Sc₆GaAs₂S₃ (space group C2/m) by r2SCAN => reflectance (450 nm) 33 %, reflectance (550 nm) 38 %, reflectance (633 nm) 40 %, reflectance (650 nm) 39 %